{"formula": "non-crystalline InGaZnO₄ formed by cooling at 3 kelvin per picosecond", "case": "O atom (bonded to 1 In, 1 Ga and 2 Zn; 2.73 Å from the defect) at an O vacancy holding two H (charge 0; as two H on metals; the missing O was bonded to 3 In and 1 Zn; nearest metals Zn at 1.9 Å, In at 2.2 Å, In at 2.2 Å, In at 2.3 Å and Ga at 3.1 Å)", "xc": "r²SCAN", "remark": "not checked against measurements; a learned potential made the glass; with the core hole its sign may differ", "O 1s BE shift (initial state only) vs. mean O BE of the defect-free film [eV]": 0.73, "change in the atom's initial-state O 1s binding energy on introducing the defect [eV]": 0.29}
{"formula": "In-Ga-Zn oxide (amorphous, 1:3:2 metal atomic ratio)", "case": "O atom (bonded to 1 In and 2 Ga; 1.69 Å from the defect) at interstitial H (charge -1; as a hydroxyl; nearest metals Ga at 2.4 Å, Ga at 2.5 Å, Ga at 2.5 Å, Ga at 2.7 Å and In at 3.3 Å)", "xc": "r²SCAN", "remark": "not checked against measurements; a learned potential made the glass; it may ionize in a larger cell; metals trap two of the electrons, and in HSE06 such forms are almost never as stable as charge +1; without the cell's charged background, about 0.2 eV higher per unit of positive charge; with the core hole its sign may differ", "O 1s BE shift (initial state only) vs. mean O BE of the defect-free film [eV]": 0.40, "change in the atom's initial-state O 1s binding energy on introducing the defect [eV]": 0.27}